the gas-phase DEA reaction MoH$_{2}$F + e⁻ → MoH$_{2}$⁻ + F was studied in ωB97M-V//ωB97X-D3(BJ) (remark: not checked against measurements), where its thermochemical threshold E$_{th}$(0 K) equals 4.22 eV.